Simulation summary

Calculations on the overall Ni(s) deposition reaction from NiCl₂(g) and HCOOH(g), releasing CO₂(g) and 2 HCl(g) with RPBE//rev-vdW-DF2 (remark: this method missed its lab check, putting depositions too far uphill) yield an electronic reaction energy of -1.08 eV, a reaction free energy with each gas at 1 bar (200 °C) of -1.65 eV, a reaction free energy with each gas at 1 bar (300 °C) of -1.74 eV and a reaction free energy with each gas at 1 bar (400 °C) of -1.82 eV.
Calculations on Ag on Hf's site in HfZrO4 (Pc) (polar orthorhombic phase, Hf and Zr in alternate (001) planes, charge -2, spin 1/2, about C1 symmetry, nucleus: Ag with 5 O at 2.10 to 2.43 Å, part of the defect and with the most spin) with r2SCAN on HSE06 geometries yield a net spin on the atom (in its Voronoi cell) of 0.480 electrons.
Calculations on H_i near the SiO₂/Si₀.₅Ge₀.₅(001) interface, Si₀.₅Ge₀.₅ strained to Si (site in a-SiO₂ at 1.1 Å from interface no. 2, bound to 1 O in the +1 state and to 1 Si in the -1 state) with HISS (remark: one site in one model; shallow levels aren't counted; its rebonding leaves an atom further out short of a bond) yield a stable charge with the Fermi level at the VBM of Si0.5Ge0.5 of 1 e and a stable charge with the Fermi level at the CBM of Si0.5Ge0.5 of -1 e.
With HSE06+D3(BJ)//r2SCAN+rVV10, we obtain for a 2-atom Bi nanocluster on the (0001) face of 4H-SiC, with one hydrogen atom bound to each outermost silicon atom (minimum-energy configuration found, non-reacted with the surface) (remark: the same calculation in r2SCAN+rVV10 missed its lab check; rests on an intact structure that is metastable against reacting with the surface) a binding energy per atom against isolated adatoms (positive if bound) of 1.11 eV and an energy to detach one atom as an isolated adatom of 2.23 eV.
With r2SCAN+rVV10//rev-vdW-DF2, we obtain for the IrO(cod)* to Ir(cod)* + O* conversion on the (100) surface of iridium (cod: 1,5-cyclooctadiene) (remark: the same calculation in rev-vdW-DF2 missed its lab check) an activation barrier from the adsorbed reactant of 0.46 eV.
Calculations on an O atom (bonded to 4 In at 2.06 to 2.42 Å) in indium gallium oxide (amorphous, 2 In per 1 Ga) (undefected host, quenched structure no. 8) with r2SCAN with semicore states (remark: such values missed their lab check; a learned potential made the glass; the sign means little, as η is near 1) yield a quadrupole coupling C_Q of ¹⁷O of 2.22 MHz.
With rev-vdW-DF2//r2SCAN+rVV10, we obtain for iPrOH adsorbed on Si(111), with one CH3 on each top Si atom (coverage 0.87 per nm², intact) (remark: not checked against measurements) an adsorption energy (negative if bound) of -0.24 eV.
With DFT-r2SCAN, we obtain for an O atom (bonded to 1 In and 2 Ga; to 2 In and 2 Ga without the defect; 2.51 Å from the defect) at an O vacancy (charge +2; the missing O was bonded to 3 In and 1 Ga; nearest metals In at 2.3 Å, Ga at 2.4 Å, In at 2.6 Å, In at 2.8 Å and In at 3.8 Å) in amorphous In-Ga oxide (In:Ga = 1:1) (remark: such values missed their lab check; a learned potential made the glass) a quadrupole coupling C_Q of ¹⁷O of 3.81 MHz and a field-gradient asymmetry η of 0.66.
Calculations on H₃O⁺-mediated Si–C bond hydrolysis in Si(OH)₃–CH₃ (low-k SiCOH cluster model) in aqueous solution (1 M etchant, +6 explicit H2O, dissociative route) with ωB97M-V/C-PCM//B3LYP-D4 (remark: this method missed its lab check; no saddle was found, so a constrained structure stands in for it; probably too high, as the hydronium must stay beside the bond) yield a Gibbs energy of the third transition state relative to the separated reactants (Si-O forms and 3 H transfers, 25 °C) of 148.5 kJ/mol.
Calculations on gaseous LaH(NMe2)2 (name: bis(dimethylamido)hydridolanthanum) with ωB97M-V//ωB97X-D3(BJ) (remark: not checked against measurements) yield a vertical ionization energy of 7.61 eV, an adiabatic ionization energy of 6.89 eV, a vertical electron affinity of 0.17 eV, an adiabatic electron affinity of 0.29 eV and an anion vertical detachment energy of 0.43 eV.
Calculations on [TeO(C₆H₅O₇)(OH)₃]²⁻(aq) (octahedral, singlet, ligand bound by 1 alcohol O and 1 carboxyl O, protonated at carboxyl O; ligand, in any protonation state: citrate) with ωB97M-V/SMD//B3LYP-D4 with no outer waters yield a HOMO energy of -9.678 eV, a LUMO energy (may be a diffuse state) of -0.158 eV, a continuum solvation energy of -735.0 kJ/mol and a dipole moment (about the center of mass) of 12.27 D.
With DFT-r2SCAN, we obtain for hafnium nitride (#225) (pure shear stress on the (111) plane in the [11-2] direction) a strain normal to the plane (at 21% shear strain) of 4.1 % and a strain normal to the plane (at 24.5% shear strain) of 5.4 %.
With RPBE//rev-vdW-DF2, we obtain for the reaction Ti(CH3)2Cp2* → Ti(cyclo[CCHCHCHCH])(CH3)2(Cp)* + H* on Si-terminated C54-TiSi2(111) precovered with 13.2 H per nm² (slab area 1.82 × 10⁻¹⁴ cm² per cell) (remark: the layer has a lower arrangement that the search missed; the surface itself rearranges; counts from the reactant's rearranged layer; the top may be too high, as its layer is in a higher form than the reactant's; the search may have missed a lower arrangement of the layer; may include a further rebuilding of the surface) an energy of the transition state relative to the gas-phase reactant of 2.50 eV and an energy of the transition state less that on the clean surface, both relative to the gas of 0.55 eV.
With r2SCAN-D4/SMD//B3LYP-D4, we obtain for the aqueous cleavage of the Si-O bond of Si(OSiH3)2(OCH3)-OSiH3 (a cluster model of SiO2) by H3PO4 (3 further explicit waters, etchant at 1 mol/L, associative path) (remark: this method missed its lab check; the change with temperature is unreliable; a lower path may exist) a log10 of the Eyring rate per bond in s⁻¹ (80 °C, 1 mol/L of etchant) of 0.3 and a log10 of the Eyring rate per bond in s⁻¹ (160 °C, 1 mol/L of etchant) of 0.6.
With r2SCAN+rVV10, we obtain for a shorted capacitor of polar (Pca21) ZrO2 (001) between Au(111) electrodes (8 cation planes thick, fcc Au strained to fit the film, abrupt single-domain model, polarization counted from cubic fluorite, at the interface that the polarization points away from) (remark: not checked against measurements; an electrode reconstructed; the film reconstructed here) a distance from the film's outermost cations to the electrode's first plane of 3.28 Å, a buckling of the electrode's first plane of 0.32 Å, a Bader charge of the nearer half of the electrode of 1.79 e/nm², a mean Bader charge of the film's outermost O of -1.21 e and a greatest height of the film's O beyond its outermost cations of 1.23 Å.
With LAK on r2SCAN geometries, we obtain for the 84 O atoms in gallium zinc oxide (amorphous, 1 Ga per 2 Zn) (undefected host, quenched structure no. 4) (remark: such values missed their lab check; a learned potential made the glass) a mean size of the quadrupole coupling C_Q of ¹⁷O (over all) of 3.39 MHz, a mean size of the quadrupole coupling C_Q of ¹⁷O (over the 39 bonded to 3 metals) of 4.42 MHz and a mean size of the quadrupole coupling C_Q of ¹⁷O (over the 45 bonded to 4 metals) of 2.50 MHz.
Calculations on a complex of an O-site vacancy and an O-site vacancy (VO–VO) in zircon (ZrSiO₄) (charge -3, spin 1/2, about C1 symmetry, nucleus: O with 1 Si at 1.61 Å and 2 Zr at 2.18 to 2.42 Å, 3.73 Å from the atom with the most spin) with DFT-HSE06 (remark: the sign means little, as η is near 1) yield a quadrupole coupling eQVzz/h of ¹⁷O of -2.58 MHz and a field-gradient asymmetry η of 0.98.
With rev-vdW-DF2, we obtain for the reaction CoCp(CO)2* → CoCp(CO)* + CO* on Si-terminated CoSi2(111) precovered with 3.4 (Cp) per nm² (1.49 nm² cell) (remark: this method missed its lab check on clean surfaces' barriers; the barrier may be far too high, as the path may not begin at the reactant's lowest pose; the layer rearranges into a higher form than its reference, and a lower one may exist; the search may have missed a lower arrangement of the layer; it binds differently on the clean surface) an energy of the transition state less that on the clean surface, both relative to the gas of 1.16 eV.
Calculations on a C atom (bonded to O and 2 Co; one of 2 alike) of intact adsorbed Co2(CO)8 on bare Cu(111) (coverage 1.14 per nm²) with PBEsol ΔSCF on r2SCAN+rVV10 geometries (remark: not checked against measurements; at best metastable, as a reacted form is lower) yield a core-level C 1s binding-energy shift (relative to C bonded to O and 2 Co in gaseous Co2(CO)8, after adding the adsorbate-free surface's work function) of -2.43 eV.
With RPBE on rescaled r2SCAN geometries, we obtain for the Cu-C pair (Cu on Ru's site and interstitial C) in Ru (P63/mmc) (96-site supercell, 3.31 Å apart, sharing 3 host neighbours, C beside 6 Ru) (remark: not checked against measurements) a binding energy (positive if they attract) of 0.149 eV.
Calculations on the reaction O-H* + O-AlBr2* → (O)2AlBr* + HBr (later ligand exchange; following O-H* + AlBr3 → O-AlBr2* + HBr; the grafted Al is bonded to one O and one OH of the surface) on non-crystalline SiO₂ with 4.1 surface OH per nm² (slab model with a 1.45 nm² lateral cell) with ωB97M-V//r2SCAN+rVV10 (remark: not checked against measurements; one patch of a glass that a learned potential made; other bonds change too) yield a reaction energy (to the separated products) of 1.77 eV, a reaction energy (to the adsorbed products, before desorption) of 1.05 eV and a desorption energy of the gaseous product of 0.72 eV.
With DFT-PBEsol, we obtain for a single Pt adatom at an A step (with a square microfacet) of Hf(0001) (remark: the same calculation in r2SCAN+rVV10 missed its lab check on barriers) a hopping barrier on the upper terrace of 0.426 eV, a hopping barrier along the step's foot of 0.690 eV, a barrier for descending the step by a hop, from its upper edge of 1.366 eV, a Ehrlich-Schwoebel barrier by a hop (descent saddle less terrace saddle) of 1.062 eV, a barrier for descending the step by exchange, from its upper edge of 0.775 eV and a Ehrlich-Schwoebel barrier by exchange (descent saddle less terrace saddle) of 0.471 eV.
With r2SCAN+rVV10//rev-vdW-DF2, we obtain for the reaction CHCCHCHO* → CCHCHO* + CH* on Pt(111) (remark: not checked against measurements) a reaction energy (each species adsorbed separately) of -0.81 eV.
Calculations on H-decorated B_Si near the (001) Si–Si₄O₅N₂ interface (at a depth of 7.7 Å in the Si from interface 1) with DFT-HSE06 (remark: one site in one model; one charge is only metastable; this method missed its lab check) yield a transition level above valence band of Si (0/-1) of 1.35 eV.